With rev-vdW-DF2, we obtain for RuO4 (C2/c) (+1% biaxial strain in the (001) plane) a computed min. direct gap of 2.401 eV.